## FSG (SiOF) with 7 at.% F (modeled as Si36F8O68), reaction Si-F + H2S → Si-SH + HF of one molecule with one Si-F bond, at one 1.58 Å bond picked as typical, with the attacked Si bonded to F at 1.58, O at 1.61, O at 1.61 and O at 1.61 Å, and the leaving F to 1 Si, with the molecule beside it, before it reacts
r2SCAN+rVV10 results
remark: the glass is a bond-switching model
interatomic distance from the attacked Si center to the leaving-group F: 1.59 Å
distance of the molecule's sulfur atom from the attacked silicon atom: 3.18 Å
distance d(S–H) between the molecule's S and the H being transferred: 1.34 Å
distance between the leaving-group fluorine and the transferring hydrogen: 2.82 Å